First-principles data

Formula, Symmetry, Case, Functional, Remark, Result
hexagonal Ti₂Si, "P6₃/mmc, hexagonal", "(112̄0) facet, thickness t = 8.8 Å", DFT (LDA), doubtful: it includes the strain energy of another functional's geometry, E_surf 2.20 J/m²
rhombohedral Fe₆Co, "R3̄, rhombohedral", -, MACE-MPA-0 (machine-learned potential), without LO-TO splitting, highest-frequency Γ mode without LO–TO splitting 258 cm-1